Crystal; Space group; Case; Method; Result
PtBi2; P31m; In substituting for Bi (site 2 of 3), 1 in 18; PBEsol; "lattice parameter along the a axis 6.594 Å; length of lattice vector c 6.061 Å; doped-site bond distance d_avg, averaged over the 3 nearest neighbours 2.766 Å; change in average atomic volume -0.498 %"
Cs2PdF6; Fm-3m; Pt substituting for Pd, 1 in 4; PBEsol; "lattice parameter along the a axis 8.958 Å; doped-site bond distance d_avg, averaged over the 6 nearest neighbours 1.944 Å; change in average atomic volume 0.182 %"
marcasite-type ruthenium diantimonide; Pnnm; point defect Ag(Ru), 1 of 8 replaced; PBE; "lattice parameter along the a axis 6.003 Å; cell length b 6.766 Å; length of lattice vector c 3.310 Å; doped-site bond distance d_avg, averaged over the 6 nearest neighbours 2.788 Å; change in average atomic volume 2.523 %"
GaAl5As6; P3m1; point defect Si(Al) (site 4 of 5), 5% Si-doped; r2SCAN; "lattice parameter along the a axis 4.012 Å; length of lattice vector c 19.59 Å; doped-site bond distance d_avg, averaged over the 4 nearest neighbours 2.415 Å; change in average atomic volume -0.410 %"
Na2TeO; P31m; point defect N(O) (next to 3 Na and 1 Te), 16.7% N-doped; PBE; "lattice parameter along the a axis 8.052 Å; length of lattice vector c 5.248 Å; doped-site bond distance d_avg, averaged over the 4 nearest neighbours 2.208 Å; change in average atomic volume 1.860 %"
NbMoS4; P-6m2; Cl substituting for S (next to 3 Nb), 1 in 16; PBE+D3(BJ); "lattice parameter along the a axis 3.221 Å; length of lattice vector c 12.04 Å; doped-site bond distance d_avg, averaged over the 3 nearest neighbours 2.532 Å; change in average atomic volume 0.447 %"
TiVFe2; P4/mmm; -; PBEsol; "lattice parameter along the a axis 2.874 Å; length of lattice vector c 5.809 Å; density 7.283 g/cm^3; mean NN distance 2.482 Å; shortest interatomic distance 2.465 Å"
Zr6CN3; R3; point defect O(N) (site 3 of 3), 1 of 9 replaced; PBE; "lattice parameter along the a axis 5.681 Å; length of lattice vector c 15.82 Å; doped-site bond distance d_avg, averaged over the 6 nearest neighbours 2.326 Å; change in average atomic volume -0.011 %"